DFT results

Task: estimate the r2SCAN+rVV10 result for the etch step SF6(g) → 3 F (each on 1 Rh) + SF3 (near the surface, with no covalent bond to it), where the SF3 is held as a cation (SF6 breaking its S-F bond) on bare rhodium (111) facet (A = 0.99 nm² per surface cell) (remark: r2SCAN+rVV10's magnetism here may be an artefact).
Answer: TS Bader partial charge on the reacting Rh atom 0.07 e, TS Bader partial charge on the reacting S atom 3.23 e and TS Bader partial charge on the reacting F atom -0.59 e